| formula | space group | system | functional | remark | result |
|---|---|---|---|---|---|
| CH₃C(CH₂)(CH₃)NH₂(ads) on Co(0001) | - | - | rev-vdW-DF2 | this method missed its lab check | ΔE_f (vs. CH₄(g), NH₃(g), H₂(g)) 2.11 eV |
| near-interface Se vacancy in the amorphous Al₂O₃/monolayer WSe₂ stack | - | depth 1.6 Å in the WSe₂ monolayer from interface 1, 3 W neighbours | HSE06+D3(BJ) | one site in one model | total spin moment in charge state -1 1 Bohr magnetons; minimum tungsten–tungsten separation across the vacancy in the -1 charge state 2.97 Å; peak single-atom spin from Hirshfeld population analysis, on W, in the -1 charge state 0.59 Bohr magnetons |
| hydroxylated (001) surface of monoclinic HfO₂ with 7.6 bridging OH groups per nm² | - | surface Hf atom (bonded to 6 O, and to Cl of the adsorbate; 1.1 Å below the adsorbate-free surface's top heavy atom; one of 2 alike) beside intact adsorbed HfCl4, 0.95 nm⁻² coverage | r2SCAN on r2SCAN+rVV10 geometries | partly dissociated, with a bond stretched by over 18% | ground-state partial charge on Hf from Bader analysis 2.60 e; Q_Bader of Hf (final state, incl. core-hole charge) 2.73 e; range of initial-state Hf 4f7/2 core-level shifts among like atoms (max − min) 0.26 eV |
| sinoite (disilicon dinitride oxide) | - | pair made of carbon at the nitrogen position and boron at the silicon position, most stable geometry for each charge state | DD-r2SCAN | the supercell may bias an open shell's anisotropy; not checked against measurements | linear strain dependence of the formation energy under in-plane biaxial tension on (001), defect charge -1, Fermi level pinned at the valence band edge 46 meV/%; slope of defect formation energy vs. tensile strain, uniaxial stress along [100], charge -1, Fermi level at the valence band edge 16 meV/% |
| amorphous oxide of In and Ga in the atomic ratio 1:5 | - | Ga atom (bonded to 5 O; 3.76 Å from the defect) at interstitial H (charge +1; as a hydroxyl; nearest metals Ga at 2.3 Å, In at 2.6 Å, Ga at 2.7 Å, In at 2.9 Å and In at 2.9 Å) | r²SCAN | such values missed their lab check; a learned potential made the glass | ⁷¹Ga quadrupole coupling constant (C_Q) 21.8 MHz; quadrupolar asymmetry 0.59 |
| gas-phase insertion reaction of SiCl₂ with Si(CH₃)₄ giving CH₃Si(CH₃)₂SiCl₂CH₃ | - | - | transition-state theory with Eckart tunneling on ωB97M-V//ωB97X-D3(BJ) | this method missed its lab check on rates; may be far slower at low pressure | log10 of the ratio of reaction rate to collision rate at 100 °C in the high-pressure limit -21.5; log10 of the ratio of reaction rate to collision rate at 200 °C in the high-pressure limit -18.1; log10 of the ratio of reaction rate to collision rate at 300 °C in the high-pressure limit -15.9; log10 of the ratio of reaction rate to collision rate at 400 °C in the high-pressure limit -14.4 |
| ZnF2(110) | - | reaction Zn(tfac)* + F* + Htfac(g) → Zn(tfac)2* + HF(g) (tfac = trifluoroacetylacetonate) at a top Zn atom (originally bonded to 5 F), 1.65 nm² cell | RPBE//r2SCAN+rVV10 | not checked against measurements; a state may be metastable | reaction energy for uptake of the ligand 2.03 eV |
| ScSi(s) formation via ScI₃(g) + 5/2 SiH₃Cl(g) → ScSi(s) + 3/2 SiI₂(g) + 5/2 H₂(g) + 5/2 HCl(g) | - | - | RPBE//rev-vdW-DF2 | this method missed its lab check, putting depositions too far uphill | ΔE_rxn (electronic) 4.17 eV; Δ_rG at 200 °C, p_i = 1 bar for every gas 2.40 eV; Δ_rG at 300 °C, p_i = 1 bar for every gas 2.06 eV; Δ_rG at 400 °C, p_i = 1 bar for every gas 1.72 eV |
| unsupported (001) nanosheet comprising 6 cationic layers of m-ZrO₂ (P21/c) | - | bare 2×1 supercell of 54 Å² with 1 Ge substituting for Zr, dopants in cation layer 2 from the surface | r2SCAN+rVV10 | this method missed its lab check; the doped film is only metastable with the dopants in the middle | segregation energy of Ge from the film's middle, negative if favorable -0.259 eV per Ge |
| reaction CoCp2* → Co(cyclo[CCHCHCHCH])(Cp)* + H* on Co/Si-terminated CoSi(100) precovered with 10.2 H per nm² | - | cell cross-section 1.56 nm^2 | optB88-vdW//rev-vdW-DF2 | the same calculation in rev-vdW-DF2 missed its lab check on clean surfaces' barriers; any barrier to entering the layer is left out | transition-state energy relative to the gas-phase reactant -0.73 eV |
| Ni(111) with 1.2 I per nm² on its terrace | - | etch step *NiI + *I → NiI2(g) (the Ni is an adatom, and takes I from the terrace), 0.83 nm² cell | RPBE//r2SCAN+rVV10 | not checked against measurements | energy of reaction to the adsorbed products, desorption energy not included -0.27 eV |
| gaseous La(OAc)2 | - | name: bis(acetato)lanthanum | ωB97M-V//ωB97X-D3(BJ) | not checked against measurements | adiabatic electron affinity (AEA) 0.38 eV |
| amorphous oxide of In and Ga in the atomic ratio 3:1 | - | O atom (bonded to 3 In and 1 Ga; 2.88 Å from the defect) at interstitial H (charge -1; as a hydroxyl; nearest metals In at 2.4 Å, Ga at 2.6 Å, In at 2.6 Å, In at 2.7 Å and In at 2.8 Å) | r²SCAN | such values missed their lab check; a learned potential made the glass; it may ionize in a larger cell; metals trap two of the electrons, and in HSE06 such forms are almost never as stable as charge +1 | NQCC C_Q for ¹⁷O -2.66 MHz; quadrupolar asymmetry 0.18 |
| rhombohedral lanthanum aluminate | - | oxygen monovacancy, total magnetic moment 1 μB for q = +1 and 0 μB for q = 0 | HISS | such values missed their lab check | emission FWHM at 0 K for hole capture in charge state 0 0.57 eV |
| amorphous oxide of Ga and Zn in the atomic ratio 5:1 | - | O atom (bonded to 3 Ga; 2.97 Å from the defect) at an O vacancy (charge 0; the missing O was bonded to 2 Ga and 1 Zn; nearest metals Ga at 1.4 Å, Ga at 1.6 Å, Zn at 2.3 Å, Ga at 2.8 Å and Ga at 3.2 Å) | HSE06 on r2SCAN geometries | such values missed their lab check; a learned potential made the glass | NQCC C_Q for ¹⁷O 5.18 MHz |
| amorphous In-Ga-Zn-O (In:Ga:Zn = 2:3:1) | - | Ga atom (bonded to 5 O; 2.54 Å from the defect) at an O vacancy holding one H (charge +1; as H on metal; the missing O was bonded to 2 In and 2 Ga; nearest metals Ga at 1.9 Å, In at 2.3 Å, Ga at 2.5 Å, In at 2.8 Å and Ga at 3.6 Å) | LAK on r2SCAN geometries | such values missed their lab check; a learned potential made the glass | ⁷¹Ga quadrupole coupling constant (C_Q) 24.0 MHz |
| beta-Ga2O3 | C2/m | C on O's site next to Li on Ga's site, charge +2, on the O site with 3 Ga at 1.84 to 1.94 Å, the O site with 4 Ga at 1.87 to 2.07 Å and the Ga site with 6 O at 1.94 to 2.08 Å, atom: Li with 4 O at 1.81 to 2.25 Å and 1 C at 2.39 Å, part of the defect | r2SCAN ΔSCF | such values missed their lab check, which had only other elements | Li 1s BE shift referenced to the lithium-on-gallium defect with charge -2 2.08 eV; initial-state term of ΔE_B(Li 1s) (reference: Li on the Ga site, defect charge -2) 2.22 eV; final-state contribution to the Li 1s core-level shift relative to Li on the Ga site in charge state -2 -0.14 eV |
| amorphous oxide of Ga and Zn in the atomic ratio 1:2 | - | O atom (bonded to 4 Zn; 2.94 Å from the defect) at an O vacancy (charge +2; the missing O was bonded to 1 Ga and 2 Zn; nearest metals Zn at 2.3 Å, Zn at 2.6 Å, Ga at 2.9 Å, Zn at 3.1 Å and Zn at 3.1 Å) | r²SCAN | such values missed their lab check; a learned potential made the glass | NQCC C_Q for ¹⁷O 1.33 MHz; quadrupolar asymmetry 0.83 |
| monoclinic ZrO2 | P21/c | Sc on Zr's site, charge 0, spin 1/2, about C1 symmetry, nucleus: O with 2 Zr at 2.17 to 2.26 Å and 1 Sc at 2.20 Å, with the most spin | HSE06 | a lower, rearranged state exists | isotropic hyperfine parameter a for ¹⁷O -43.8 MHz; axial component of the ¹⁷O hyperfine tensor, (A∥ − A_iso)/2 -124 MHz; C_Q(¹⁷O) -14.8 MHz; η_EFG 0.09; N↑ − N↓ in the atom's Voronoi cell 0.845 electrons; net s-electron spin within the atom's projector augmented-wave sphere 0.012 electrons |
| the aqueous cleavage of the Ta-O bond of TaO(OH)2-OTaO(OH)2 (a cluster model of Ta2O5) by HF | - | 3 further explicit waters, etchant at 1 mol/L, a path on which the metal first binds the new group | PBE0-D3(BJ)/SMD//B3LYP-D4 | this method missed its lab check; the metal has fewer neighbors than in many solids, so may react far more easily than its film; the metal may hold too few waters; ωB97M-V's barriers on metals are below measured ones; forms with a further bridge, which can be much lower, were left out | overall free-energy barrier ΔG‡ (25 °C, largest climb from the reactants or any earlier minimum) 67.0 kJ/mol; log₁₀(k_TST/s⁻¹) per bond (25 °C, [etchant] = 1 M) 1.0 |
| a Si vacancy near the interface of SiO2 on 4H-SiC(1-100) | - | 3.7 Å into the 4H-SiC from interface 1, at a site bonded to 4 C | HSE06 | one site in one model; this method missed its lab check | isotropic C1̄3 hyperfine coupling of the atom with the most spin at charge state -2 69.4 MHz |
| single gas-phase pair of neutral La and Pb atoms | - | lowest-lying state found, measured from the free-atom dissociation limit | scalar-relativistic PBE0 | not checked against measurements | interatomic potential at 0.9 Å 600.4 eV; interatomic potential at 1 Å 382.2 eV; interatomic potential at 1.1 Å 248.3 eV |
| the reaction Al(hfac)(CH3)2* → Al(CH3)2* + hfac* on Al/Cu-terminated θ-CuAl2(101) | - | hfac: hexafluoroacetylacetonate | RPBE//rev-vdW-DF2 | this method puts whole depositions too far uphill; the surface itself rearranges | reaction energy with each species adsorbed separately 0.72 eV |
| WC (tungsten carbide) | P6̄m2 | V_C–N complex, nitrogen with 6 W and 2 C in its coordination shell | RPBE on rescaled r2SCAN geometries | not checked against measurements | ZPE-uncorrected E_bind(N_i–vacancy) with attraction taken as positive 7.07 eV; energy released when the vacancy captures an interstitial N atom (positive if exothermic, with r²SCAN zero-point correction) 7.13 eV |